Computed values

* Si in the Σ11 (332) symmetric grain boundary with a [1-10] tilt axis in bcc Mo, replacing Mo, 1.07 solute atoms per nm²: LAK + Landauer transport (remark: the same calculation in r2SCAN missed its lab check on pure metals' clean boundaries; may not be converged) solute contribution to the specific grain boundary resistance -0.072 fΩ m², RA 0.885 fΩ m², mean reflection coefficient for electrons 50.6 %, area-normalized Landauer conductance 0.5718 ×10¹⁵ S/m²
* substitutional S on Ru sites at the Σ3 (111)[1-10] STGB in CsCl-structured RuAl, solute coverage of 6.49 nm⁻²: PBEsol + Landauer transport (remark: the same calculation in r2SCAN missed its lab check on pure metals' clean boundaries; the solute changed the boundary's structure; the functionals differ widely on the added resistance; may not be converged) solute contribution to the specific grain boundary resistance -0.1 fΩ m², RA 1.40 fΩ m², mean reflection coefficient for electrons 65.9 %, area-normalized Landauer conductance 0.4721 ×10¹⁵ S/m²
* sulfur incorporated on the nickel sublattice at the Σ5 (210) symmetric tilt grain boundary about [001] in CsCl-type NiAl, solute coverage of 2.73 nm⁻²: LAK + Landauer transport (remark: the same calculation in r2SCAN missed its lab check on pure metals' clean boundaries; the solute changed the boundary's structure; may not be converged) solute contribution to the specific grain boundary resistance 0.401 fΩ m², RA 1.25 fΩ m², mean reflection coefficient for electrons 55.9 %, area-normalized Landauer conductance 0.4465 ×10¹⁵ S/m²
* Zn at the [1-10]-tilt Σ11 (113) symmetric grain boundary in fcc Cu, replacing Cu, 4.72 solute atoms per nm²: PBEsol + Landauer transport (remark: the same calculation in r2SCAN missed its lab check on pure metals' clean boundaries; may not be converged) solute contribution to the specific grain boundary resistance 0.0298 fΩ m², RA 0.0949 fΩ m², mean reflection coefficient for electrons 9.74 %, area-normalized Landauer conductance 1.026 ×10¹⁵ S/m²
* hcp Ru (10-11)[1-210] symmetrical tilt grain boundary containing N, interstitial solute, 1.52×10¹⁴ atoms/cm²: PBEsol + Landauer transport (remark: the same calculation in r2SCAN missed its lab check on pure metals' clean boundaries) solute contribution to the specific grain boundary resistance 0.134 fΩ m², RA 0.418 fΩ m², mean reflection coefficient for electrons 40.3 %, area-normalized Landauer conductance 0.9651 ×10¹⁵ S/m²
* H at the Σ7(321)[-111] symmetric tilt GB in fcc Rh, interstitial solute, 1.23×10¹⁴ atoms/cm²: PBEsol + Landauer transport (remark: the same calculation in r2SCAN missed its lab check on pure metals' clean boundaries; may not be converged) solute contribution to the specific grain boundary resistance -0.003 fΩ m², RA 0.504 fΩ m², mean reflection coefficient for electrons 53.6 %, area-normalized Landauer conductance 1.064 ×10¹⁵ S/m²
* Σ11 (113)[1-10] symmetric tilt grain boundary of CaF2-structured CoSi2 with substitutional Ni on Co sites, solute coverage of 1.07 nm⁻²: LAK + Landauer transport (remark: the same calculation in r2SCAN missed its lab check on pure metals' clean boundaries; the solute hardly binds there; the solute's site lies off the boundary plane; may not be converged) solute contribution to the specific grain boundary resistance 0.090 fΩ m², RA 2.15 fΩ m², mean reflection coefficient for electrons 63.1 %, area-normalized Landauer conductance 0.2930 ×10¹⁵ S/m²
* P impurity in the coherent twin boundary (Σ3 [1-10](111) symmetric tilt) of FCC Ir, replacing Ir, 1.3 solute atoms per nm²: r2SCAN + Landauer transport (remark: this method missed its lab check on pure metals' clean boundaries; may not be converged) solute contribution to the specific grain boundary resistance 0.115 fΩ m², RA 0.213 fΩ m², mean reflection coefficient for electrons 28.7 %, area-normalized Landauer conductance 1.349 ×10¹⁵ S/m²